{"compound": "NbPtSi", "space_group": "Pnma, No. 62", "method": "EV93", "D(E) averaged from about 0.4 eV below to about 0.4 eV above EF [states/eV per atom]": 0.562}
{"compound": "Mo4Al3", "space_group": "I4/mmm, No. 139", "system": "neutral aluminum vacancy (next to 4 Al and 10 Mo), 35-atom cell", "method": "HSE06", "D(E) averaged from about 0.4 eV below to about 0.4 eV above EF [states/eV per atom]": 0.329}
{"compound": "Pd2Si", "space_group": "P31m, No. 157", "system": "lithium at the palladium position (4-fold site), 1 in 18", "method": "r2SCAN+rVV10", "D(E) averaged from about 0.4 eV below to about 0.4 eV above EF [states/eV per atom]": 0.181}
{"compound": "Mo5RuAgAl", "space_group": "Pmm2, No. 25", "system": "neutral silver vacancy, 32-atom cell", "method": "PBEsol", "remark": "doubtful: the average over energy may be far from the value at the Fermi level itself, and can even change the other way", "D(E) averaged from about 0.4 eV below to about 0.4 eV above EF [states/eV per atom]": 0.645}
{"compound": "W2Pd3Pt3", "space_group": "C222, No. 21", "method": "SOGGA", "D(E) averaged from about 0.4 eV below to about 0.4 eV above EF [states/eV per atom]": 0.601, "energy relative to the composition-weighted average of WPd3 and WPt3 in their I4/mmm forms [meV atom⁻¹]": -19.13}
{"compound": "BaMgAg2In2", "space_group": "P-3m1", "method": "PBEsol", "D(E) averaged from about 0.4 eV below to about 0.4 eV above EF [states/eV per atom]": 0.496, "Voigt–Reuss–Hill shear modulus [GPa]": 24.13, "VRH-averaged elastic modulus E [GPa]": 62.53, "elastic stiffness constant C11 [GPa]": 100.9, "elastic stiffness constant C12 [GPa]": 40.38, "elastic stiffness constant C13 [GPa]": 28.61}
{"compound": "Ti2CoCu3Al2", "space_group": "Pm, No. 6", "system": "neutral cobalt-on-copper antisite defect (next to 3 Al, 2 Co, 2 Cu and 2 Ti), 32-atom cell", "method": "LDA", "D(E) averaged from about 0.4 eV below to about 0.4 eV above EF [states/eV per atom]": 0.741}
{"compound": "Pt2Al3", "space_group": "P-3m1, No. 164", "system": "zinc at the platinum position, 1 in 18", "method": "optB86b-vdW", "D(E) averaged from about 0.4 eV below to about 0.4 eV above EF [states/eV per atom]": 0.180}
{"compound": "HfCoAs", "space_group": "Pnma", "method": "HISS", "D(E) averaged from about 0.4 eV below to about 0.4 eV above EF [states/eV per atom]": 0.179}
{"compound": "Zr3Pd4", "space_group": "R-3, No. 148", "system": "zinc at the palladium position (site 2 of 3), 1 in 16", "method": "r2SCAN", "D(E) averaged from about 0.4 eV below to about 0.4 eV above EF [states/eV per atom]": 0.710}
{"compound": "Nb5B2P", "space_group": "I4/mcm, No. 140", "method": "PBEsol", "D(E) averaged from about 0.4 eV below to about 0.4 eV above EF [states/eV per atom]": 0.296, "Voigt–Reuss–Hill shear modulus [GPa]": 168.3, "VRH-averaged elastic modulus E [GPa]": 411.0, "elastic stiffness constant C11 [GPa]": 484.6, "elastic stiffness constant C12 [GPa]": 120.6, "elastic stiffness constant C13 [GPa]": 141.7}
{"compound": "ScTi3Co8", "space_group": "R3m, No. 160", "method": "PBEsol", "D(E) averaged from about 0.4 eV below to about 0.4 eV above EF [states/eV per atom]": 1.332}
{"compound": "L12 TaRh3", "space_group": "Pm-3m, No. 221", "system": "palladium at the tantalum position, 1 in 8", "method": "HSE06", "D(E) averaged from about 0.4 eV below to about 0.4 eV above EF [states/eV per atom]": 0.498}
{"compound": "AgSn5", "space_group": "Fmmm, No. 69", "method": "PBEsol", "D(E) averaged from about 0.4 eV below to about 0.4 eV above EF [states/eV per atom]": 0.449}
{"compound": "FeCo2Ga", "space_group": "Fm-3m, No. 225", "system": "silver at the gallium position, 1 in 8", "method": "PBEsol", "D(E) averaged from about 0.4 eV below to about 0.4 eV above EF [states/eV per atom]": 0.516, "spin polarization P close to the Fermi level [%]": -7.49, "total spin moment ms of the cell [Bohr magnetons]": 38.79, "largest single-site spin moment (m_max) [Bohr magnetons]": 2.762}
{"compound": "WGe2", "space_group": "I4/mmm, No. 139", "system": "zirconium at the tungsten position, 1 in 9", "method": "HSE06", "D(E) averaged from about 0.4 eV below to about 0.4 eV above EF [states/eV per atom]": 0.214}
{"compound": "1T-NbTe2", "space_group": "P-3m1", "method": "HSE06+D3(BJ)", "D(E) averaged from about 0.4 eV below to about 0.4 eV above EF [states/eV per atom]": 0.508}
{"compound": "A15 Mo3Ge", "space_group": "Pm-3n, No. 223", "method": "LDA", "D(E) averaged from about 0.4 eV below to about 0.4 eV above EF [states/eV per atom]": 0.495}
{"compound": "PdTe2", "space_group": "Pnma", "system": "Br substituting for Te (site 2 of 2), 1 in 16", "method": "HISS", "D(E) averaged from about 0.4 eV below to about 0.4 eV above EF [states/eV per atom]": 0.337}
{"compound": "La2Rh3ZnSi4", "space_group": "P-4m2", "method": "HSE06", "D(E) averaged from about 0.4 eV below to about 0.4 eV above EF [states/eV per atom]": 0.494}
{"compound": "RhPdIn2", "space_group": "P4/mmm, No. 123", "method": "optB88-vdW", "D(E) averaged from about 0.4 eV below to about 0.4 eV above EF [states/eV per atom]": 0.463}
{"compound": "LaRu4B4", "space_group": "P42/n, No. 86", "system": "cerium at the lanthanum position, 1 in 4", "method": "vdW-DF2", "D(E) averaged from about 0.4 eV below to about 0.4 eV above EF [states/eV per atom]": 0.707}
{"compound": "Ag4TeS5", "space_group": "I4/m, No. 87", "method": "BEEF-vdW", "D(E) averaged from about 0.4 eV below to about 0.4 eV above EF [states/eV per atom]": 0.481}
{"compound": "WSi2C3", "space_group": "P3m1, No. 156", "system": "tin at the carbon position (next to 1 Si and 3 W), 8.33% Sn", "method": "sX-LDA", "remark": "doubtful: the cells may differ in a second way, such as a distortion that only some of them made, so their differences needn't come from the stated change", "D(E) averaged from about 0.4 eV below to about 0.4 eV above EF [states/eV per atom]": 0.177}